Calculated properties

Ag3RuBr2F6 in C2/m by r2SCAN -> quadrupole coupling size (Br) 130 MHz, highest NQR line (Br) 68.2 MHz
Sr2Ni2In in Immm, no. 71 by r2SCAN -> quadrupole coupling size (Ni) 2.78 MHz, highest NQR line (Ni) 1.45 MHz, field gradient Vzz (In) 5.55 ×10²¹ V/m², field gradient's asymmetry (In) 0.70, quadrupole coupling size (In) 104 MHz, highest NQR line (In) 16.6 MHz
Mn(AsF6)2 in P-1, no. 2 by r²SCAN+U+rVV10 -> quadrupole coupling size (As) 22.9 MHz, highest NQR line (As) 11.5 MHz
NaHgAuS2 in Pccm, no. 49 by r²SCAN+rVV10 -> quadrupole coupling size (S) 5.55 MHz, highest NQR line (S) 3.04 MHz
CuGa2AsTe2 in I-4m2, no. 119 by r²SCAN+rVV10 -> quadrupole coupling size (Ga) 8.42 MHz, highest NQR line (Ga) 4.39 MHz, field gradient Vzz (As) -2.13 ×10²¹ V/m², field gradient's asymmetry (As) 0.00, quadrupole coupling size (As) 16.0 MHz, highest NQR line (As) 8.02 MHz
TmRu4B4 in I41/acd, no. 142 by r2SCAN -> quadrupole coupling size (B) 0.426 MHz, highest NQR line (B) 0.237 MHz
Hf2CoIr2CuGa2 in P-4m2 by r2SCAN -> quadrupole coupling size (Co) 1.54 MHz, highest NQR line (Co) 0.330 MHz, field gradient Vzz (Ga) -0.57 ×10²¹ V/m², field gradient's asymmetry (Ga) 0.52, quadrupole coupling size (Ga) 2.37 MHz, highest NQR line (Ga) 1.24 MHz
ZrV6Sn4 in R-3m by r2SCAN -> quadrupole coupling size (V) 6.75 MHz, highest NQR line (V) 1.44 MHz